Computed values

## V4AlGeC2 in P-6m2
PBEsol results
bulk elastic modulus: 194 GPa

## Sc2Ge3 (0 1 1) in Immm
RPBE results
RPBE ΔE_ads(*N): -0.12 eV

## Y2SeS in R3m
r2SCAN results
theoretical density: 5.28 g/cm3
energy relative to competing phases: -7 meV/atom
cohesive energy: 5.58 eV atom⁻¹
density of states at the Fermi energy: 0.12 per eV per atom

## Ac5Ir2O12 in C2/m
r2SCAN results
V/N: 16.8 A^3/atom

## Sc2Ni12P7 in P-6, (12-31) surface
RPBE results
remark: on the NiP2 side of (12−31), next to Ni
ΔE‡(H2* dissociation, RPBE): 0.18 eV
RPBE transition-state energy for H2 dissociation: 0.10 eV

## Zn3BeTe4 (2 1 0) in P-43m
r2SCAN results
surface energy: 0.44 J/m2

## CuSiSbTe in R3m, (0001) surface
r2SCAN results
adsorption energy E_ads of H at the r2SCAN level: 0.26 eV

## AgAlSnTe4 in I-4
r²SCAN+rVV10 results
theoretical density: 5.47 g/cm3
energy relative to competing phases: 9 meV/atom
cohesive energy: 3.19 eV atom⁻¹

## Ba6Ir in Pnma
r2SCAN results
theoretical density: 4.12 g/cm3
energy relative to competing phases: -41 meV/atom
cohesive energy: 2.96 eV atom⁻¹
density of states at the Fermi energy: 0.61 per eV per atom

## HfS3 (hafnium trisulfide) in P2_1/m
r²SCAN+D4 results
interlayer sliding barrier: 2.77 meV Å⁻²
energy barrier for interlayer sliding at the more resistant gap if two exist: 2.77 meV Å⁻²

## Mn5Si2 (1 1 0) in P4_12_12
r2SCAN results
electron work function: 3.99 eV

## AlTaO4 in Pbcn
an optimally tuned hybrid (PBE-based, with a spin-orbit correction) results
computed Eg^dir − Eg (optimally tuned hybrid): 0.03 eV

## AcIr2Zn4 in P42/mnm, (100) surface
r2SCAN results
electron work function: 2.73 eV

## Sr2Cu2ZnO2S2 in I4/mmm
an optimally tuned hybrid (PBE-based, with a spin-orbit correction) results
computed Eg^dir − Eg (optimally tuned hybrid): 0.11 eV

## B2 LuZn in Pm-3m, neutral vacancy on the Zn sublattice
r2SCAN results
change in net spin moment caused by a single vacancy: 0.00 Bohr magnetons

## NdZrIr in Pnma
r2SCAN results
E_f: -0.74 eV atom⁻¹